harmonic transition-state theory on RPBE//rev-vdW-DF2 run on the reaction RhCl(CO)2* → Rh(CO)2* + Cl* on Si-terminated MnP-type RhSi(011) (axes b < a < c) precovered with 12.6 Si per nm², 1.58 nm² cell (remark: the saddle has no imaginary mode on a rigid slab; the search may have missed a lower arrangement of the layer; the saddle is mainly another motion than the bond's breaking; may be too fast, as any rise to the separated fragments isn't counted) finished: log10 of the reactive sticking probability at 300 °C = 0.0
harmonic transition-state theory on r2SCAN+rVV10//rev-vdW-DF2 run on elementary step Al(CH3)2Cl* → Al(CH3)Cl* + CH3* over the Al/Ir termination of IrAl(110) after deposition of 3.9 Al atoms per nm², 1.02 nm² surface supercell (remark: the same calculation in rev-vdW-DF2 missed its lab check on clean surfaces' barriers; the saddle is mainly another motion than the bond's breaking; may be too fast, as any rise to the separated fragments isn't counted; further bonds break past the saddle) finished: log10 of the reactive sticking probability at 300 °C = 0.0
harmonic transition-state theory on r2SCAN+rVV10//rev-vdW-DF2 run on the reaction chd* → cyclo[CH2CHCHCHCHCH]* + H* on Rh(111) precovered with 1.9 (Cp) per nm², 1.57 nm² cell, chd: 1,3-cyclohexadiene (remark: the same calculation in rev-vdW-DF2 missed its lab check on clean surfaces' barriers; any barrier to entering the layer is left out; the slab's lower magnetic state isn't used; may be too fast, as any rise to the separated fragments isn't counted) finished: common logarithm of the reaction probability per surface collision from the gas phase at 300 °C, layer blocking not included = 0.0
harmonic transition-state theory on r2SCAN+rVV10//rev-vdW-DF2 run on reaction Cu(hfac)(cod)* → Cu(hfac)* + cod* on Al-terminated θ-CuAl2(001) precovered with 1.6 CH3CH(CH2)CH3 per nm², 1.83 nm² cell, cod: 1,5-cyclooctadiene, hfac: hexafluoroacetylacetonate (remark: the same calculation in rev-vdW-DF2 missed its lab check on clean surfaces' barriers; the layer has a lower arrangement that the search missed; the saddle has no imaginary mode on a rigid slab; the surface itself rearranges; the layer rearranges into a lower form than its reference; may be too fast, as any rise to the separated fragments isn't counted; further bonds break past the saddle) finished: common logarithm of the reaction probability per surface collision from the gas phase at 300 °C, layer blocking not included = 0.0
harmonic transition-state theory on optB88-vdW//rev-vdW-DF2 run on CH3CH2OH* → CH2CH2OH* + H* on ethylbenzene-precovered Mo(110) (1.7 molecules/nm²), 1.75 nm² cell, PhEt: ethylbenzene (remark: the same calculation in rev-vdW-DF2 missed its lab check on clean surfaces' barriers; the search may have missed a lower arrangement of the layer; any barrier to entering the layer is left out) finished: common logarithm of the reaction probability per surface collision from the gas phase at 300 °C, layer blocking not included = -3.4
harmonic transition-state theory on rev-vdW-DF2 run on reaction Ni(CH2CHCH2)(Cp)* → Ni(cyclo[CCHCHCHCH])(CH2CHCH2)* + H* on Al/Ni-terminated NiAl(110) precovered with 22.4 Ni per nm², 0.94 nm² surface supercell (remark: this method missed its lab check on clean surfaces' barriers; the barrier may be too high, as the path starts above the reactants' lowest state; only an estimate, as no saddle converged; may be too fast, as any rise to the separated fragments isn't counted) finished: log10 of the reactive sticking probability at 300 °C = 0.0
harmonic transition-state theory on rev-vdW-DF2 run on N2H4* → NH2NH* + H* on Ir(211) already carrying 1.8 × 10¹⁴ CH2CHCH2/cm², 1.09 nm² surface supercell (remark: this method missed its lab check on clean surfaces' barriers; any barrier to entering the layer is left out) finished: common logarithm of the reaction probability per surface collision from the gas phase at 300 °C, layer blocking not included = 0.0
harmonic transition-state theory on optB88-vdW//rev-vdW-DF2 run on the reaction RuCl4* → RuCl3* + Cl* on Al-terminated RuAl(100) precovered with 4.7 C2H5 per nm², 1.07 nm² cell (remark: the same calculation in rev-vdW-DF2 missed its lab check on clean surfaces' barriers; the barrier may be too high, as the path starts above the reactants' lowest state; the layer rearranges into a higher form than its reference, and a lower one may exist; may be too fast, as any rise to the separated fragments isn't counted) finished: common logarithm of the reaction probability per surface collision from the gas phase at 300 °C, layer blocking not included = 0.0